Computed values

Compound; Case; Functional; Electron effective mass [m0]
NaCl-type BaSe; pressure: 0.5 GPa; DFT-PBEsol; 0.39